ωB97M-V//ωB97X-D3(BJ) run on gas-phase dissociation YEt2(OH)⁻ (rearranged) → YEt(OH) + C2H5⁻ (remark: not checked against measurements) finished: dissociation energy at 0 K = 3.32 eV
r2SCAN+rVV10//rev-vdW-DF2 run on cyclo[CH(O)CHCHCH2CHCH]* + O* → cyclo[CH(O)CHCHCHCHCH]* + OH* on Rh(100) (remark: the same calculation in rev-vdW-DF2 missed its lab check) finished: activation barrier from the separately adsorbed reactants = 1.10 eV
r2SCAN on HSE06 geometries run on corundum (Al2O3), Si–Mg defect pair (Si_Al–Mg_Al), charge +1, spin 1/2, about C1 symmetry, nucleus: Mg with 6 O at 1.93 to 2.33 Å, part of the defect, 2.33 Å from the atom with the most spin (remark: the isotropic part lacks core polarization) finished: isotropic ²⁵Mg hyperfine coupling a = 1.94 MHz, axial ²⁵Mg hyperfine coupling b (A∥ = a + 2b) = -0.32 MHz
r2SCAN + T-matrix and Boltzmann transport run on ZnInGaO4 (space group R3m), Sr on Zn's site, ordered model, neutral, 1e20 defects/cm³ (remark: this method missed its lab check; the real, disordered material conducts heat much less well) finished: lattice thermal conductivity at 300 K (perpendicular to c) = 17.8 W/(m K), lattice thermal conductivity at 300 K (along c) = 11.2 W/(m K)
r2SCAN+rVV10//rev-vdW-DF2 run on the reaction Ir(hfac)(CO)2* → Ir(CO)2* + hfac* on Ir(111) precovered with 6.2 CH3 per nm², 1.61 nm² cell, hfac: hexafluoroacetylacetonate (remark: the same calculation in rev-vdW-DF2 missed its lab check on clean surfaces' barriers; the barrier may be too high, as the path starts above the reactants' lowest state) finished: activation barrier from the adsorbed reactant = 1.90 eV, energy of the transition state relative to the gas-phase reactant = -0.54 eV
HSE06 on r2SCAN geometries run on orthorhombic Pmc2₁ MgZnO2 with Sn at 2.6×10²¹ cm⁻³ on 12.5% of Zn sites, ordered alloy, neutral dopants in a periodic supercell, undoped r2SCAN lattice parameters, without SOC (remark: not checked against measurements; the host is distorted throughout the cell) finished: calculated mean energy of the second-lowest impurity band in the gap (above the valence band edge) = 1.96 eV, calculated bottom of the second-lowest impurity band in the gap (above the valence band edge) = 1.51 eV, calculated top of the second-lowest impurity band in the gap (above the valence band edge) = 2.09 eV, filling of the second-lowest impurity band in the gap = 100 %, share on Sn of the second-lowest impurity band in the gap = 32 %, share on Sn's neighbors of the second-lowest impurity band in the gap = 49 %
LC-ωPBE-D3(BJ)/SMD//B3LYP-D4 run on the aqueous cleavage of the Si-O bond of Si(C(CH3)3)(CH3)2-OSiH3 (a cluster model of a silylated oxide or low-k film) by water (helped by H3PO4), 3 further explicit waters, etchant at 1 mol/L, direct path with no adduct (remark: this method missed its lab check) finished: Gibbs energy barrier at 25 °C (largest rise from the reactants or any minimum reached first) = 124.6 kJ/mol, log10 of the Eyring rate per bond in s⁻¹ (25 °C, 1 mol/L of etchant) = -9.0
rev-vdW-DF2//r2SCAN+rVV10 run on ScF3 (bulk) (space group Pm-3m), etch reaction ScF3(s) + 3 iPrOH(g) → Sc(OiPr)3(g) + 3 HF(g) (remark: only r2SCAN+rVV10 has a lab check's verdict) finished: overall reaction energy per atom removed = 4.79 eV
HSE06 run on C_i near the interface of nitrided SiO2 with polar-face 4H-SiC, 0.6 Å into the amorphous SiO2 from interface 2, the C face, (000-1), of 4H-SiC against nitrided SiO2, bonded to 2 C at charge +2, bonded to 1 C + 3 Si at charge -2 (remark: one site in one model; includes a wider rearrangement of the stack; its rebonding leaves an atom further out short of a bond; the defect moves or rebonds away from this site; not converged with the cell's size; its depth differs with its charge; this method missed its lab check) finished: effective correlation energy U (charge +1) = 2.78 eV, effective correlation energy U (charge 0) = 2.58 eV, effective correlation energy U (charge -1) = 0.50 eV
r²SCAN run on a-InZnO (In:Zn = 1:5), Zn atom (bonded to 4 O; 3.73 Å from the defect) at an O vacancy holding one H (charge +1; as H on metal; the missing O was bonded to 4 Zn; nearest metals Zn at 1.9 Å, Zn at 2.0 Å, Zn at 2.0 Å, Zn at 2.6 Å and In at 3.0 Å) (remark: not checked against measurements; a learned potential made the glass; without the cell's charged background, about 0.2 eV higher per unit of positive charge; with the core hole its sign may differ) finished: initial-state Zn 1s binding-energy shift (relative to its element's mean in the defect-free film) = -0.06 eV, initial-state Zn 1s binding-energy shift (relative to the same atom without the defect) = 0.10 eV
RPBE on r2SCAN geometries run on RuTi (space group Pm-3m), Sb on Ti's site (remark: not checked against measurements) finished: solution energy (against bulk Sb and bulk Ti) = 1.17 eV
r2SCAN+rVV10 run on shorted MIM capacitor with a wurtzite Al0.67Sc0.33N(0001) dielectric and Mo(110) electrodes, 8 cation planes thick, ordered alloy with zigzag chains of the rarer cation, bcc Mo strained to fit the film, single domain, with Ga in place of all the outermost cations at its top interface, polarized away from the top interface, planes counted from the interface that the polarization points away from (remark: not checked against measurements; an interface reacted) finished: out-of-plane polar cation-anion offset in cation plane 1 = 0.85 Å, out-of-plane polar cation-anion offset in cation plane 2 = 0.51 Å, out-of-plane polar cation-anion offset in cation plane 3 = 0.54 Å, out-of-plane polar cation-anion offset in cation plane 4 = 0.53 Å, out-of-plane polar cation-anion offset in cation plane 5 = 0.53 Å, out-of-plane polar cation-anion offset in cation plane 6 = 0.53 Å
r²SCAN run on monoclinic HfO2, Ti–Mg defect pair (Ti_Hf–Mg_Hf), most stable configuration of each charge state (remark: its two charges lie on unlike sites or axes; not checked against measurements) finished: transition level above valence band (0/-2) = 0.53 eV, pressure coefficient of the transition level's height above the valence band (0/-2) = 10 meV/GPa, pressure coefficient of the transition level's depth below the conduction band (0/-2) = -5 meV/GPa
r²SCAN run on GaSb (F-43m) with Zn on 6.25% of the Ga sites (1.1×10²¹ cm⁻³), periodic array of neutral dopants, at the undoped r2SCAN+rVV10 lattice (remark: the same calculation in HSE06 missed its lab check) finished: change from spin-orbit coupling in the optical effective mass (undoped host with as many holes in rigid bands) = 29 %
rev-vdW-DF2 run on surface step CoH(PF3)4* + H* → Co(PF3)4* + H2* on the Co/Si-terminated (110) face of CoSi2 (remark: this method missed its lab check) finished: activation barrier from the separately adsorbed reactants = 0.67 eV
LDA on r2SCAN+rVV10 geometries run on zero-bias junction of FE Hf0.5Zr0.5O2(001) (Pca2_1) with O-terminated RuO2(100) on both sides, 8 cation planes thick, ordered alloy, rutile RuO2 strained to fit the film, abrupt single-domain model, polarization counted from cubic fluorite, with 1/2 N added for each outermost cation at its top interface, polarized away from the top interface (remark: the same calculation in HSE06 missed its lab check; sensitive to spin) finished: electron barrier (interface that the polarization points away from) = 2.89 eV, electron barrier (interface that the polarization points toward) = 1.66 eV, hole barrier (interface that the polarization points away from) = 1.08 eV, hole barrier (interface that the polarization points toward) = 2.30 eV